Calculated properties

* ruthenium ditelluride (100) (Pa-3)/hafnium diselenide (0001) (P-3m1) interface: r2SCAN+rVV10 with HSE06 band edges valence band offset of RuTe2 with respect to HfSe2 -0.0187 eV, conduction band offset of RuTe2 with respect to HfSe2 -0.317 eV
* YCuS2(100) (Pnma)/silicon(111) (Fd-3m) interface, fit 4: r2SCAN+rVV10 with HSE06 band edges valence band offset of YCuS2 with respect to Si -1.41 eV, conduction band offset of YCuS2 with respect to Si 0.127 eV